cyclo[C(CH2CH3)CH2CH2CH2CH2] adsorbed on Al-terminated Ni2Al3(10-11) by rev-vdW-DF2 (remark: this method missed its lab check) → formation energy with CH4(g) and H2(g) as reference states 4.24 eV